ordered Rb0.75K0.25InSbH (space group R3m) was studied in r2SCAN meta-GGA, where its alloy formation enthalpy from the R3m parent compounds KInSbH and RbInSbH equals 0.355 meV atom⁻¹.